Computed values

1. reaction MoCp2Cl2* → Mo(cyclo[CCHCHCHCH])CpCl2* + H* on Mo(110) precovered with 5.7 CH3 per nm², 1.75 nm² cell: rev-vdW-DF2 (remark: this method missed its lab check on clean surfaces' barriers; any barrier to entering the layer is left out) TS energy vs. gas-phase reactant -0.84 eV
2. reaction Ru(acac)2(CO)2* → Ru(acac)2(CO)* + CO* on Ru(0001) precovered with 5.0 CH3 per nm², 1.59 nm² cell, acac: acetylacetonate: r2SCAN+rVV10//rev-vdW-DF2 (remark: the same calculation in rev-vdW-DF2 missed its lab check on clean surfaces' barriers; any barrier to entering the layer is left out) TS energy vs. gas-phase reactant -1.78 eV